{"compound": "a-InGaZnO4 cooled at a rate of 3 × 10¹² K/s", "system": "O atom (bonded to 3 Ga; 2.60 Å from the defect) at interstitial H (charge -1; as a hydroxyl; nearest metals Ga at 2.4 Å, Ga at 2.5 Å, Zn at 2.5 Å, Ga at 2.8 Å and In at 2.8 Å)", "method": "DFT (r2SCAN)", "remark": "not checked against measurements; a learned potential made the glass; the structure isn't a minimum in HSE06; metals trap two of the electrons, and in HSE06 such forms are almost never as stable as charge +1; includes a lasting rearrangement of the glass; without the cell's charged background, about 0.2 eV higher per unit of positive charge; with the core hole its sign may differ", "initial-state O 1s binding-energy shift (relative to its element's mean in the defect-free film) [eV]": 0.12, "initial-state O 1s binding-energy shift (relative to the same atom without the defect) [eV]": -0.21}